First-principles data

NbO6RbSc2 in R-3 was studied in PBE0, where its ΔE_f equals -3.11 eV/atom.
Hg3As2Se6 in I-43m was studied in r2SCAN+rVV10, where its ΔE_f equals -0.18 eV/atom.
Within optB86b-vdW, niobium tetrafluoride in I4/mmm is found to have a ΔE_f of -3.05 eV/atom.
Within r²SCAN, ordered CaIn1.2Al1.8 in R-3m is found to have a ΔE_f of -0.21 eV/atom.
ScSbO4 in Pnc2 was studied in r²SCAN, where its ΔE_f equals -2.55 eV/atom.
GaInMgP4Sn in I-4 was studied in HSE06, where its ΔE_f equals -0.40 eV/atom.
Within r²SCAN, TiNbRu2 in Fm-3m is found to have a ΔE_f of -0.53 eV/atom.
ScSiSe in P4/nmm was studied in r²SCAN, where its ΔE_f equals -1.13 eV/atom.
Within PBEsol, CuOPt2Ti3 in Fd-3m is found to have a ΔE_f of -1.29 eV/atom.
Within r2SCAN+rVV10, As4Sn3 in I-42m is found to have a ΔE_f of -0.07 eV/atom.
Within r2SCAN+rVV10, lead fluorosilicate in P2/c is found to have a ΔE_f of -3.18 eV/atom.
Within HSE06+D3, AsGaHI in P3m1 is found to have a ΔE_f of -0.26 eV/atom.
Within r2SCAN+rVV10, PbPoTe in Fmmm is found to have a ΔE_f of -0.21 eV/atom.
TiCu4Si in Cmcm was studied in r²SCAN, where its ΔE_f equals -0.27 eV/atom.
Within r2SCAN+rVV10, As2Rb2Ti in Ibam is found to have a ΔE_f of -0.80 eV/atom.
RbS2Tl in I4/mcm was studied in r²SCAN, where its ΔE_f equals -0.78 eV/atom.
Bi5Se8 in F-43m was studied in r2SCAN+rVV10, where its ΔE_f equals -0.30 eV/atom.
When TiO (phase not stated) is measured, the formation enthalpy is -519.7 kJ/mol (298 K). titanium monoxide in P6_3/mmc was studied in r2SCAN+U, where its ΔE_f equals -2.52 eV/atom.
AlNOZn in R3m was studied in r²SCAN, where its ΔE_f equals -1.68 eV/atom.
Within r²SCAN, elpasolite-type F6FeK2Li is found to have a ΔE_f of -2.99 eV/atom.
BaKO6WY in P4_2/mmc was studied in r2SCAN+rVV10, where its ΔE_f equals -3.05 eV/atom.
Experiment gives ZnMoO4 (P-1) a formation enthalpy of -1.9687 eV/atom. Within r²SCAN, zinc molybdate in C2/m is found to have a ΔE_f of -1.97 eV/atom.
As measured, Ni2SiO4 (Fd-3m) has a formation enthalpy of -328 kcal/mol (spinel, 298 K). Within r²SCAN, Ni2SiO4 in Fd-3m is found to have a ΔE_f of -1.96 eV/atom.
KMoO3 in Pm-3m was studied in r²SCAN, where its ΔE_f equals -2.25 eV/atom.
Within r²SCAN, K3Y2ScS6 in C2 is found to have a ΔE_f of -2.13 eV/atom.
Ba2C6N in P-3m1 was studied in r²SCAN, where its ΔE_f equals -0.28 eV/atom.
BeAl7 in Fm-3m was studied in r²SCAN, where its ΔE_f equals 0.09 eV/atom.
MnNa2O2 in Immm was studied in r²SCAN, where its ΔE_f equals -1.70 eV/atom.
Within r²SCAN, C2ScTc in P6_3/mmc is found to have a ΔE_f of -0.42 eV/atom.
Within r²SCAN, Ti2Nb4O in C2/m is found to have a ΔE_f of -0.79 eV/atom.
CdTiMoO6 in P3 was studied in r2SCANh, where its ΔE_f equals -2.34 eV/atom.
Within r²SCAN, Ta2Zn3Al14Ge in R-3m is found to have a ΔE_f of -0.02 eV/atom.